First-principles data

Formula & Space group & Case & Method & Remark & Defect formation energy [eV] \\
\hline
ordered Si0.375Ge0.625 & P-42m & neutral vacancy on the Ge sublattice (next to 1 Ge and 3 Si), -1% biaxial (001) strain, 32-atom supercell, Si-rich conditions & r2SCAN+rVV10 & doubtful: it includes the strain energy of another functional's geometry & 3.96 \\
ScTe & P63/mmc & neutral Sc interstitial, 32-atom cell, Te-rich & r2SCAN & - & 5.11 \\
D022 VAl3 & I4/mmm & neutral N interstitial, 36-atom cell, V-rich & AM05 & doubtful: it includes the strain energy of another functional's geometry & 0.06 \\
Sr2MgH6 & P-3m1 & neutral Sr vacancy, 27-atom cell, from the pure elements & PBE+D3(BJ) & doubtful: it includes the strain energy of another functional's geometry & 6.17 \\
magnesium iridium gallium antimonide Mg2Ir4GaSb & R-3m & neutral vacancy on the Ir sublattice (14-fold site), 32-atom host supercell, chemical potentials taken from the elemental phases & PET-OMat-S (machine-learned potential) & - & -0.08 \\
strontium copper antimonide SrCu2Sb2 & P4/nmm & neutral vacancy on the Cu sublattice (5-fold site), 30-atom host supercell, chemical potentials taken from the elemental phases & revTPSS & doubtful: it includes the strain energy of another functional's geometry & 0.08 \\
zinc telluride ZnTe & I-4m2 & neutral antisite Zn on the Te sublattice, -1% biaxial (001) strain, 32-atom supercell, Te-rich conditions & LDA & doubtful: it includes the strain energy of another functional's geometry & 4.05 \\
Zn6S5Se & P3m1 & neutral Zn vacancy (site 6 of 6), 36-atom cell, from the pure elements & PW91 & doubtful: it includes the strain energy of another functional's geometry & 3.82 \\
tungsten molybdenum silicide W2MoSi6 & C222 & neutral H at an interstitial site, 36-atom host supercell, chemical potentials taken from the elemental phases & LDA & doubtful: it includes the strain energy of another functional's geometry & 1.75 \\
lanthanum boride LaB6 & Pm-3m & neutral O at an interstitial site, B-rich limit, 28-atom supercell & PBEsol & - & 0.19 \\
tungsten nitride WN & P63mc & neutral vacancy on the W sublattice, W-rich limit, 36-atom supercell & PBEsol & - & 2.31 \\
ordered Cd0.75Zn0.25S & P-42m & neutral vacancy on the Cd sublattice (site 2 of 2), biaxially strained by -0.5% in the (001) plane, supercell of 32 atoms, pure-element chemical potentials & r2SCAN & - & 4.40 \\
tantalum niobium nitride Ta2NbN3 & P-6 & neutral antisite Ta on the Nb sublattice, 36-atom host supercell, chemical potentials taken from the elemental phases & revPBE & doubtful: it includes the strain energy of another functional's geometry & -0.02 \\
vanadium tungsten molybdenum silicide VWMoSi6 & Fmm2 & neutral antisite W on the Si sublattice (next to 3 Mo, 5 Si, 1 V and 1 W), 27-atom host supercell, chemical potentials taken from the elemental phases & PET-OMat-S (machine-learned potential) & - & 2.52 \\
hcp Cu & - & neutral N at an interstitial site, biaxially strained by +2% in the (0001) plane, supercell of 36 atoms, pure-element chemical potentials & r2SCAN & doubtful: it includes the strain energy of another functional's geometry & 1.42 \\
cadmium zinc telluride CdZn5Te6 & P1 & neutral vacancy on the Te sublattice (site 5 of 6), 24-atom host supercell, chemical potentials taken from the elemental phases & r2SCAN+SOC & doubtful: it includes the strain energy of another functional's geometry & 2.98 \\
K4ZnP2 & R-3m & neutral K vacancy (10-fold site), 28-atom cell, from the pure elements & MACE-MPA-0 (machine-learned potential) & - & 0.89 \\
Fe-Co-Ni compound Fe3CoNi8 & Cmmm & neutral vacancy on the Ni sublattice (site 1 of 3), 24-atom host supercell, chemical potentials taken from the elemental phases & MACE-MPA-0 (machine-learned potential) & - & 1.80 \\
Al3Ga3PSb5 & P3m1 & neutral vacancy on the Al sublattice (site 2 of 3), 36-atom host supercell, chemical potentials taken from the elemental phases & LDA & doubtful & 1.87 \\
ScBi2SbSe2Te4 & - & neutral vacancy on the Te sublattice (next to 1 Sb and 2 Sc) in a sheet, 20-atom host supercell, chemical potentials taken from the elemental phases & r2SCAN & doubtful: it includes the strain energy of another functional's geometry & 2.31 \\
BaHCl & P4/nmm & neutral H interstitial, 24-atom cell, from the pure elements & PBE & doubtful: it includes the strain energy of another functional's geometry & 1.86 \\
WNbSe3Te & P3m1 & neutral vacancy on the Se sublattice (site 2 of 3), 24-atom host supercell, chemical potentials taken from the elemental phases & PBE & doubtful: it includes the strain energy of another functional's geometry & 2.29 \\
cobalt nickel silicide Co2NiSi6 & I4/mmm & neutral Si self-interstitial, 45-atom host supercell, chemical potentials taken from the elemental phases & PBE+rVV10L & doubtful: it includes the strain energy of another functional's geometry & 2.50 \\
TiSiC2 & P3m1 & neutral antisite C on the Si sublattice (site 1 of 2), 32-atom host supercell, chemical potentials taken from the elemental phases & r2SCAN & - & 5.04 \\